With r2SCAN+rVV10, we obtain for the band of the symmetric N-H stretch of weakly hydrogen-bonded NH2 bonded to Si (one mode per cell) at the reacting site after the step N-H* + SiH3(NiPr2) → N-SiH3* + HNiPr2 on β-Si3N4(0001) functionalized with NH2 at 6.0/nm² and NH at 6.0/nm² (lateral cell size 1.5 nm²) (remark: such values missed their lab check in r2SCAN+rVV10; the product may have lower forms; rough for a hydrogen-bonded group) an anharmonic wavenumber (Morse estimate) of 3341 cm-1.